Simulation summary

formula  symmetry  method  result
LaNiGaN  P4/nmm  DFT (r2SCAN)  imaginary part of the interband dielectric function at 3 eV 9.5; imaginary part of the interband dielectric function at 5 eV 6.7
CePH  P63/mmc  DFT (r2SCAN)  n(Ce 5d) per atom summed over filled states 2.4; n(Ce 4f) per atom summed over filled states 1.0; centre of gravity of the occupied Ce 4f states with respect to the top of the valence band -0.68 eV; n(P 3p) per atom summed over filled states 3.5; centre of gravity of the occupied P 3p states with respect to the top of the valence band -1.27 eV; n(H 1s) per atom summed over filled states 1.0